DFT results

crystal & space group & case & method & remark & result \\
\hline
hydroxylated α-phase Al$_{2}$O$_{3}$(0001) with 15.3 bridging OH per nm², after adsorbing 5.8 HF per nm² & - & surface unit cell of 1.37 nm² & r2SCAN+rVV10 & a rebuilt layer, which a real surface needn't reach & Bader charge state (average net charge) of newly added F attached to 2 Al -0.91 e; mean F-Al bond distance for added F coordinated to 2 Al 1.841 angstrom \\
a free-standing (101) film of 6 cation layers cut from polar orthorhombic (Pca21) HfO2 & - & polar axis c, with 3 H2O taken up on each face and 1 × (H⁺ taken off on the positive face and H⁺ added on the negative face) per 36 Å² cell & PBEsol on r2SCAN+rVV10 geometries & not checked against measurements; sensitive to the arrangement of H & difference in vacuum energy level, positively poled face minus negatively poled face -0.21 eV \\
gaseous SF2Cl & - & name: chlorodifluorosulfur & binary-encounter-Bethe (BEB) theory on Hartree-Fock orbitals with an ωB97M-V threshold & - & total electron ionization (EI) cross-section maximum 7.62 Å² \\
clean Ir(111) surface & - & Cl atom (in C2H6ClSi; bonded to Si, and to Ir of the surface) of reacted SiMe2Cl2 (split into C2H6ClSi (on Ir) and Cl (on Ir)), 0.98 nm⁻² coverage & r2SCAN ΔSCF on r2SCAN+rVV10 geometries & not checked against measurements; other products may be lower & core-level Cl 2p3/2 binding-energy shift (relative to Cl bonded to Si in gaseous SiMe2Cl2, after adding the adsorbate-free surface's work function) -1.51 eV; initial-state part of the Cl 2p3/2 shift (relative to Cl bonded to Si in gaseous SiMe2Cl2, after adding the adsorbate-free surface's work function) 1.43 eV; final-state (screening) part of the Cl 2p3/2 shift (relative to Cl bonded to Si in gaseous SiMe2Cl2, after adding the adsorbate-free surface's work function) -2.94 eV \\
water-induced Si–O bond scission in aqueous Si(OH)$_{3}$-OSiH$_{3}$ (a molecular model of SiO$_{2}$) & - & associative pathway in pure water, 3 extra explicit H2O & PBE0-D3(BJ)/SMD//B3LYP-D4 & this method missed its lab check & overall free-energy barrier ΔG‡ (25 °C, largest climb from the reactants or any earlier minimum) 79.7 kJ/mol; log10(k$_{Eyring}$/s⁻¹) per bond at 25 °C in pure water -1.2 \\
hexagonal zirconium (Zr) & P6$_{3}$/mmc & Be solute atom at an Zr lattice site near the I2 SF on (0001) & DFT-r2SCAN & - & distance between beryllium and its closest atom, for Be on the site nearest the fault plane 3.076 angstrom; nearest-neighbor distance of Be far from the fault 3.066 angstrom; relaxation volume far from the fault -14.2 Å^3 \\
cleavage of the Si–O bond by HF in water for the Si(OSiH$_{3}$)F$_{2}$-OSiH$_{3}$ cluster model of SiO$_{2}$ & - & 6 extra explicit H2O, [etchant] = 1 M, associative pathway & PBE0-D3(BJ)/SMD//B3LYP-D4 & this method missed its lab check & overall free-energy barrier ΔG‡ (25 °C, largest climb from the reactants or any earlier minimum) 53.0 kJ/mol; log10 of the Eyring rate constant per bond (s⁻¹) at 25 °C and 1 M etchant 3.5 \\
the reaction Hf(N(CH3)2)2* + H* → Hf(N(CH3)2)* + HN(CH3)2* on Si-terminated HfSi(210) (axes b < c < a) & - & - & harmonic transition-state theory on rev-vdW-DF2 & this method missed its lab check on barriers; no saddle was found on the path & base-10 logarithm of the per-site reverse rate constant in s⁻¹ at 300 °C and unit coverages 8.4 \\
tetragonal CsRu$_{2}$As$_{2}$ & I4/mmm & DFT-r2SCAN optimised crystal structure & DFT-HSE06 & - & average carrier speed at the Fermi level 4.74 ×10⁵ m/s \\
HI adsorbed on W(110) & - & - & r2SCAN+rVV10//rev-vdW-DF2 & the same calculation in rev-vdW-DF2 missed its lab check on binding energies & ΔG$_{ads}$ (harmonic approximation, 200 °C, 10 Pa) 0.10 eV; ΔG$_{ads}$ (harmonic approximation, 300 °C, 10 Pa) 0.33 eV; ΔG$_{ads}$ (harmonic approximation, 400 °C, 10 Pa) 0.55 eV \\
the reaction CH3N(CH2)CCHN(CH2)CH2* → CH3N(CH)CCHN(CH2)CH2* + H* on Ni-terminated δ-Ni2Si(100) (axes b < a < c) & - & - & r2SCAN+rVV10//rev-vdW-DF2 & the same calculation in rev-vdW-DF2 missed its lab check & forward activation barrier from the adsorbed reactant 0.51 eV \\
conversion of adsorbed Al(CH$_{3}$)$_{2}$ and adsorbed CoCl$_{2}$ into adsorbed Al(CH$_{3}$)$_{2}$Cl and adsorbed CoCl on Al/Co-terminated CoAl(110) & - & - & RPBE//rev-vdW-DF2 & this method puts whole depositions too far uphill; the program warned about an electronic state & reaction energy for separately adsorbed reactants and products -0.62 eV \\
SiI4 adsorbed on bare RuAl(110) & - & coverage 1.00 per nm², intact & r2SCAN+rVV10 & at best metastable, as a reacted form is lower in r2SCAN+rVV10 & Q$_{Bader}$(adsorbate), net -0.94 e; work function shift upon adsorption 0.31 eV \\
clean Pt(111) surface & - & MoOF4 adsorbed, 1.07 nm² supercell, gas pressure 10 Pa & transition-state theory on optB88-vdW//r2SCAN+rVV10 & not checked against measurements; its electronic state is in doubt & log10 of the equilibrium fractional coverage by the intact molecule at 250 °C, ignoring reactions -7.6 \\
the gas-phase ion-pair formation e⁻ + CFClBr → CFBr⁺ + Cl⁻ + e⁻ & - & - & CCSD(T)//ωB97X-D3(BJ) & not checked against measurements & reaction threshold energy from thermochemistry at 0 K 8.83 eV \\
orthorhombic palladium monosilicide (PdSi) & Pnma & Pd_Si–V_Si defect complex & r2SCAN + transition-state theory with r2SCAN vibrations & this method missed its lab check on diffusion in compounds; a lower path may exist & log10(D$_{defect}$,c / cm² s⁻¹) at 300 °C -11.2 \\